SG4 gives GeSi<sub>5</sub> [C222, no. 21] ((001) biaxial strain, ε = +3%) a strain energy of 17.23 meV/atom and an average in-plane stress (σ<sub>xx</sub> + σ<sub>yy</sub>)/2 (tensile > 0) of 4.370 GPa. PBEsol gives CuNi<sub>3</sub>Pt<sub>4</sub> [P4/mmm, no. 123] ([001] axis strained uniaxially by +1%) a strain energy of 0.630 meV/atom and a uniaxial stress σ (positive in tension) of 1.521 GPa. PET-OMat-S (machine-learned potential) predicts that B<sub>4</sub>Ni [R-3m, no. 166] ((0001) biaxial strain, ε = +1.6%) has a strain energy of 4.813 meV/atom and an average in-plane stress (σ<sub>xx</sub> + σ<sub>yy</sub>)/2 (tensile > 0) of 6.620 GPa. Stillinger-Weber (force field) gives CdHgTe<sub>4</sub>Zn<sub>2</sub> [Cm, no. 8] ((001) biaxial strain, ε = -0.5%) a strain energy of 0.347 meV/atom and an average in-plane stress (σ<sub>xx</sub> + σ<sub>yy</sub>)/2 (tensile > 0) of -0.360 GPa. PET-OMat-S (machine-learned potential) predicts that Mn<sub>2</sub>Zn<sub>3</sub>Zr [P4/mmm, no. 123] ((001) biaxial strain, ε = -3%) has a strain energy of 3.502 meV/atom and an average in-plane stress (σ<sub>xx</sub> + σ<sub>yy</sub>)/2 (tensile > 0) of -1.097 GPa. LDA predicts that L12 Pd<sub>3</sub>Ti ((111) biaxial strain, ε = -1.2%) has a strain energy of 6.022 meV/atom and an average in-plane stress (σ<sub>xx</sub> + σ<sub>yy</sub>)/2 (tensile > 0) of -5.880 GPa. PBEsol predicts that hexagonal SrNiO3 [P63/mmc] (+2.4% biaxial strain in the (11-20) plane, other dimensions held) has a strain energy of 10.51 meV/atom and an average in-plane stress (σ<sub>xx</sub> + σ<sub>yy</sub>)/2 (tensile > 0) of 5.664 GPa. PBEsol predicts that In5Sn2 [C2/m] (+0.5% uniaxial strain along [100]) has a strain energy of 0.006 meV/atom and a uniaxial stress σ (positive in tension) of 0.295 GPa. PBEsol predicts that Ge<sub>3</sub>Se<sub>2</sub>SnTe<sub>2</sub> [P4mm, no. 99] ([110] axis strained uniaxially by +1.6%) has a strain energy of 2.894 meV/atom and a uniaxial stress σ (positive in tension) of 2.312 GPa. r2SCAN predicts that AsIn<sub>2</sub>P [Pm, no. 6] ((001) biaxial strain, ε = +0.8%) has a strain energy of 1.433 meV/atom and an average in-plane stress (σ<sub>xx</sub> + σ<sub>yy</sub>)/2 (tensile > 0) of 1.051 GPa. SevenNet-l3i5 (machine-learned potential) gives CaCuFeGe<sub>2</sub> [I-4m2, no. 119] ((001) biaxial strain, ε = +2.4%) (remark: not the ground state) a strain energy of 5.776 meV/atom and an average in-plane stress (σ<sub>xx</sub> + σ<sub>yy</sub>)/2 (tensile > 0) of 2.127 GPa. HSE06+D3(BJ) predicts that SeTa<sub>2</sub> [P4/nmm, no. 129] ((001) biaxial strain, ε = -2%) (remark: doubtful) has a strain energy of 19.50 meV/atom. BEEF-vdW gives TiGeSe [P4/nmm] (+0.5% uniaxial strain along [100]) a strain energy of 0.209 meV/atom and a uniaxial stress σ (positive in tension) of 0.848 GPa. EAM (force field) gives Ag<sub>2</sub>Al [Pmmn, no. 59] ((001) biaxial strain, ε = -1%) a strain energy of 1.663 meV/atom and an average in-plane stress (σ<sub>xx</sub> + σ<sub>yy</sub>)/2 (tensile > 0) of -1.612 GPa. MACE-MPA-0+D3(BJ) (machine-learned potential) predicts that BiBrCaSe<sub>2</sub> [C2/m, no. 12] ((001) biaxial strain, ε = -0.75%) has a strain energy of 0.706 meV/atom and an average in-plane stress (σ<sub>xx</sub> + σ<sub>yy</sub>)/2 (tensile > 0) of -0.523 GPa. SevenNet-0 (machine-learned potential) gives HfFe2Al [Fm-3m] (-2% uniaxial strain along [110]) a strain energy of 3.004 meV/atom and a uniaxial stress σ (positive in tension) of -3.385 GPa. MEAM (force field) gives Pt<sub>3</sub>V [Pm-3m, no. 221] ((001) biaxial strain, ε = +2%) a strain energy of 11.40 meV/atom and an average in-plane stress (σ<sub>xx</sub> + σ<sub>yy</sub>)/2 (tensile > 0) of 7.537 GPa. PET-MAD-S 1.6 (machine-learned potential) gives corundum-type In2O3 [R-3c] (+2.25% shear strain between [1-100] and [11-20]) a strain energy of 1.390 meV/atom and a shear component of the stress tensor of 1.573 GPa. PBEsol predicts that SiO2 [Ia-3d] (-0.75% biaxial strain in the (111) plane) has a strain energy of 0.614 meV/atom and an average in-plane stress (σ<sub>xx</sub> + σ<sub>yy</sub>)/2 (tensile > 0) of -0.709 GPa. EAM (force field) predicts that AlPt<sub>7</sub> [Fm-3m, no. 225] ([111] axis strained uniaxially by +2%) has a strain energy of 3.492 meV/atom and a uniaxial stress σ (positive in tension) of 3.533 GPa. PBEsol gives MnB4 [Pnnm] (+3% biaxial strain in the (100) plane, other dimensions held) (remark: doubtful) a strain energy of 28.61 meV/atom. r2SCAN predicts that a 2D form of CoFeIP (in-plane ε<sub>xx</sub> = ε<sub>yy</sub> = +2%) (remark: doubtful) has a strain energy of 8.574 meV/atom and a mean in-plane 2D stress (positive = tensile) of 1.931 N/m. PET-OMat-S (machine-learned potential) predicts that CoFePd<sub>6</sub> [P4/mmm, no. 123] ((001) biaxial strain, ε = -2.25%) has a strain energy of 8.384 meV/atom and an average in-plane stress (σ<sub>xx</sub> + σ<sub>yy</sub>)/2 (tensile > 0) of -4.346 GPa. MACE-MPA-0 (machine-learned potential) predicts that NiSc<sub>3</sub> [Cmcm, no. 63] ((001) biaxial strain, ε = -1.5%) has a strain energy of 2.283 meV/atom and an average in-plane stress (σ<sub>xx</sub> + σ<sub>yy</sub>)/2 (tensile > 0) of -1.185 GPa. PET-OMAD-S (machine-learned potential) predicts that MgZr4N5 [Immm] (-1.5% biaxial strain in the (001) plane) has a strain energy of 8.226 meV/atom and an average in-plane stress (σ<sub>xx</sub> + σ<sub>yy</sub>)/2 (tensile > 0) of -7.706 GPa. SevenNet-l3i5 (machine-learned potential) predicts that C<sub>2</sub>SeSnZr<sub>4</sub> [P-6m2, no. 187] (-2.25% biaxial (0001) strain at constant perpendicular cell length) has a strain energy of 18.46 meV/atom and an average in-plane stress (σ<sub>xx</sub> + σ<sub>yy</sub>)/2 (tensile > 0) of -7.929 GPa. PBEsol predicts that LiRbSe [P4/nmm, no. 129] ([100] axis strained uniaxially by -2.4%) has a strain energy of 1.998 meV/atom and a uniaxial stress σ (positive in tension) of -1.006 GPa. r2SCAN predicts that K<sub>2</sub>O<sub>6</sub>TiZr [Cm, no. 8] ([100] axis strained uniaxially by -0.8%) has a strain energy of 0.282 meV/atom and a uniaxial stress σ (positive in tension) of -0.849 GPa. MACE-MPA-0 (machine-learned potential) gives Sn2Ge5Se7 [R-3m] (+3% biaxial strain in the (0001) plane) a strain energy of 8.828 meV/atom and an average in-plane stress (σ<sub>xx</sub> + σ<sub>yy</sub>)/2 (tensile > 0) of 1.946 GPa. Stillinger-Weber (force field) predicts that CdHgSTe [R3m, no. 160] ((0001) biaxial strain, ε = +2%) has a strain energy of 6.657 meV/atom and an average in-plane stress (σ<sub>xx</sub> + σ<sub>yy</sub>)/2 (tensile > 0) of 1.832 GPa. HSE06 predicts that Al<sub>3</sub>Ga<sub>3</sub>Mn<sub>2</sub> [C222, no. 21] ((001) biaxial strain, ε = +2.4%) (remark: doubtful) has a strain energy of 7.474 meV/atom and an average in-plane stress (σ<sub>xx</sub> + σ<sub>yy</sub>)/2 (tensile > 0) of 2.928 GPa. PBEsol gives Cl2 F12 K1 Rb1 [R3̄] (+1% (112̄0) biaxial strain) a strain energy of -0.154 meV/atom and an average in-plane stress (σ<sub>xx</sub> + σ<sub>yy</sub>)/2 (tensile > 0) of 0.305 GPa.